crystal	space group	case	method	remark	result
amorphous indium gallium zinc oxide (In:Ga:Zn = 1:3:2 in atomic ratio) with interstitial oxygen	-	at a site where it rests at charge 0 as a peroxide ion, with O bonded to Ga at 1.88 Å, Zn at 2.08 Å, and O bonded to Ga at 1.84 Å	HISS	a learned potential made the glass; not checked against measurements, and a related check on crystals missed; one site in one model	(0/-2) CTL below the CBM 1.73 eV; (0/-2) CTL above the VBM 2.02 eV
amorphous InGaZnO4 (cooled at 270 K/ps)	-	O atom (bonded to 1 In, 1 Ga and 1 Zn at 1.89 to 2.05 Å), defect-free, quenched sample 4	LAK on r2SCAN geometries	such values missed their lab check; a learned potential made the glass	nuclear quadrupole coupling constant C_Q of ¹⁷O -3.97 MHz
interstitial H near the interface of amorphous Al2O3 on amorphous In3GaZn2O8	-	3.2 Å into the amorphous Al2O3 from interface 1, bonded to 1 O at charge +1, bonded to 2 Al + 1 Zn at charge -1	r2SCAN	one site in one model; one charge is only metastable; its depth differs with its charge; the same calculation in HSE06 missed its lab check	trap energy E_T − E_V for the +1/-1 transition, with respect to the a-In3GaZn2O8 valence band 2.97 eV; trap energy E_T − E_V for the 0/-1 transition, with respect to the a-In3GaZn2O8 valence band 1.53 eV
ionizing collision of an electron with a free Ge(SiCl3)Cl3 molecule producing Ge(SiCl3)Cl2 + Cl⁺ + 2e	-	-	ωB97M-V//ωB97X-D3(BJ)	not checked against measurements	thermochemical reaction threshold ΔE(0 K) 16.81 eV
gaseous P(vinyl)3	-	name: trivinylphosphine	binary-encounter-Bethe (BEB) theory on Hartree-Fock orbitals with an ωB97M-V threshold	not checked against measurements	total electron ionization (EI) cross-section maximum 17.9 Å²; electron energy at the peak of the ionisation cross section 70 eV
the reaction CH3N(CH2)CH2C(CH2)O* + O* → CH2N(CH2)CH2C(CH2)O* + OH* on Cu(111)	-	-	harmonic transition-state theory on optB88-vdW//rev-vdW-DF2	the same calculation in rev-vdW-DF2 missed its lab check on barriers	log₁₀(k_1/s⁻¹), forward step, per site with θ = 1 for each adsorbed reactant, T = 200 °C 8.5; log₁₀(k_1/s⁻¹), forward step, per site with θ = 1 for each adsorbed reactant, T = 300 °C 9.4; log₁₀(k_1/s⁻¹), forward step, per site with θ = 1 for each adsorbed reactant, T = 400 °C 10.1; lg(k_rev/s⁻¹) at 300 °C, site-normalised, unit coverages 8.8
clean W(110)	-	inhibitor layer of trimethoxy(propyl)silane (bound by Si(nPr)(OMe)3 → SiC5H13O2* + CH2O* + ½ H2), A = 1.48 nm² per cell	RPBE//r2SCAN+rVV10	r2SCAN+rVV10 missed its lab check on layers' densities and losses; its electronic state is in doubt	saturation coverage, until sites run out or further molecules gain over 1.8 eV less than the first 1.3 molecules per nm²
gaseous AlCl3(PH3)	-	name: trichloro(phosphine)aluminium	B2GP-PLYP-D3(BJ)//ωB97X-D3(BJ)	not checked against measurements	vertical ionization energy 10.88 eV; electron affinity (adiabatic) 0.62 eV; E(neutral) − E(anion) at the anion's equilibrium geometry 1.99 eV
the reaction TaF4* → TaF3* + F* on Si-terminated TaSi2(10-12)	-	-	harmonic transition-state theory on r2SCAN+rVV10//rev-vdW-DF2	the same calculation in rev-vdW-DF2 missed its lab check on barriers; the barrier may be far too high, as the path may not begin at the reactant's lowest pose	decadic logarithm of the forward rate coefficient in s⁻¹ at 200 °C 4.4; decadic logarithm of the forward rate coefficient in s⁻¹ at 300 °C 5.8; decadic logarithm of the forward rate coefficient in s⁻¹ at 400 °C 6.8; lg(k_rev/s⁻¹) at 300 °C, site-normalised, unit coverages 8.4
monoclinic hafnium dioxide	P21/c, monoclinic	interstitial hydrogen atom, most stable geometry for each charge state	DD-r2SCAN	not checked against measurements	lowest eigenvalue of the elastic dipole tensor in charge state -1, with the Fermi level at the VBM (positive for lattice expansion) -1.7 eV; intermediate principal component of the defect elastic dipole in charge state -1, Fermi energy at the valence-band maximum, positive for a defect that expands the host 3.6 eV; elastic dipole tensor, max. principal value (q = -1, E_F at VBM, > 0 for expansion) 9.7 eV
second transition state in the aqueous cleavage of the Si-Si bond of Si(OH)3-SiH3 (a cluster model of silicon) by HF2⁻	-	6 further explicit waters, etchant at 1 mol/L, associative path; at this point: Si-Si breaks and 2 H transfers	ωB97M-V/SMD//B3LYP-D4	-	Wiberg bond order between the central Si and the leaving Si 0.23; partial charge on the central Si from IAO population analysis 1.91 e; q_IAO(leaving Si) -0.26 e
ZrO2 in the tetragonal P42/nmc phase with 3.12% tellurium substitution on the cation sublattice	-	fully relaxed, single Zr31TeO64 SQS	r2SCAN+rVV10	-	mean q_B(Te) 2.51 e; mean q_B(Zr) 2.70 e; mean q_B(O) -1.35 e